With HSE06 (partly with r2SCAN force constants) + T-matrix and Boltzmann transport, we obtain for Pb_Si in 3C-SiC in F-43m (defect conc. 1E20/cm³, charge 0) (remark: the same calculation in r2SCAN missed its lab check; from a small supercell, whose images affect the defect strongly) a reduction of the lattice thermal conductivity at 300 K of 67 % and an added thermal resistivity at 300 K of 3.8 m K/kW.